DFT results

Formula; Case; Theory; Remark; Result
antipolar Pbca ZrO2 (010) slab in vacuum (6 cation layers); indexed to lattice parameters 10.1, 5.3 and 5.1 Å, clean slab with relaxed in-plane lattice vectors, areas of the bulk-truncated slab; r2SCAN+rVV10; not checked against measurements; "avg. cation Bader charge, cation layer no. 1 from surface, avg. of both faces 2.59 e; avg. cation Bader charge, cation layer no. 2 from surface, avg. of both faces 2.68 e; avg. cation Bader charge, cation layer no. 3 from surface, avg. of both faces 2.68 e"
antipolar Pbca HfO2 (211) slab in vacuum (5 cation layers); indices for (a, b, c) = (10.0, 5.2, 5.0) Å, 4 H2O(ads) per 89 Å² on each side; r2SCAN+rVV10; "not checked against measurements; sensitive to the arrangement of H"; "average net cation charge from Bader analysis in cation layer 1, counted from the termination with the higher vacuum level 2.66 e; average net cation charge from Bader analysis in cation layer 2, counted from the termination with the higher vacuum level 2.66 e; average net cation charge from Bader analysis in cation layer 3, counted from the termination with the higher vacuum level 2.66 e; average net cation charge from Bader analysis in cation layer 4, counted from the termination with the higher vacuum level 2.66 e; average net cation charge from Bader analysis in cation layer 5, counted from the termination with the higher vacuum level 2.66 e"